Simulation summary

HISS+SOC predicts that a scandium tantalate(100) slab (Pmn21) (film thickness 3.9 Å) has a computed VBM–CBM gap of 7.16 eV.
sX-LDA predicts that Al2RhIr (Fm-3m) has a computed VBM–CBM gap of 0.00 eV.
HSE06 predicts that a GaCdNO(010) slab (Pca21) (film thickness 13.8 Å) has a computed VBM–CBM gap of 1.82 eV.
HISS predicts that a (001) thin film of BiLaO4 (thickness: approx. 10 Å, indexing: ordered cell, substitution: S for outermost O) has a computed VBM–CBM gap of 1.71 eV.